First-principles data

1. Cd2Mg5Se7 (R3m): DFT-PBEsol directionally averaged hole effective mass (harmonic mean) 0.477 m₀, VRH shear modulus G 15.01 GPa, Young's modulus (Voigt–Reuss–Hill average) 40.84 GPa, elastic tensor component C11 73.91 GPa, elastic tensor component C12 38.80 GPa
2. Ca2Al2Se5 (P-3m1): DFT (LDA) average volume per atom 24.7 Å^3/atom
3. NiPdAgIn (Pmmm): WC (remark: doubtful) mean Fermi velocity ⟨vF⟩ 4.791 10⁵ m/s
4. Ga3PAs2 (I-4m2): GFN1-xTB (tight binding) average volume per atom 23.5 Å^3/atom
5. BaAu2SnSe4 (I222): DFT-r2SCAN (remark: doubtful) electron effective mass 0.39 m₀
6. MgHfPt2 (Fm-3m): PET-OMAD-S (machine-learned potential) incompressibility 160 GPa
7. Pb2HfZrO6 (P1): HISS calculated energy gap 4.23 eV
8. BeMgSe2 (I-42d): DFT-PBEsol Debye temperature from elastic constants 322.1 K
9. zinc-blende ZnS: PET-OMAD-S (machine-learned potential) lattice thermal conductivity (κxx + κyy + κzz)/3 at 300 K 43.66 W m⁻¹ K⁻¹, Tr(κL)/3 at 300 K with zero isotopic mass variance 51.12 W m⁻¹ K⁻¹ [lab value: thermal conductivity = 0.27 W/(cm K) (cubic, 300 K)]
10. CdZn4S3Te2 (R3m), +1.5% (11-20) biaxial strain: DFT-PBEsol (remark: without LO-TO splitting) highest optical phonon frequency at Γ 320 cm-1
11. Mn3FeNi2 (P4/mmm): DFT-PBEsol total magnetic moment per atom 1.95 μB/atom
12. V4Rh4Ga2BiSb (I-4): DFT-r2SCAN (remark: without LO-TO splitting) highest optical phonon frequency at Γ 276 cm-1
13. MgHgO2 (R-3m), -1% uniaxial strain parallel to [1-100]: MACE-MPA-0 (machine-learned potential) average volume per atom 13.9 Å^3/atom
14. MgSc2Se (R-3m): DFT-HSE06 calculated energy gap 0.00 eV
15. CaRhGeSi2 (I4mm): DFT-r2SCAN density of states N(E) averaged over approximately EF ± 0.2 eV 0.356 states/eV per atom, direction-averaged ωp 4.297 eV, in-plane Drude plasma frequency 4.228 eV, c-axis unscreened plasma energy 4.430 eV, direction-averaged ρλ 16.59 10⁻¹⁶ Ω m², basal-plane ρλ 16.59 10⁻¹⁶ Ω m²
16. Cs2KCoH6 (Fm-3m): MACE-MPA-0 (machine-learned potential) incompressibility 23 GPa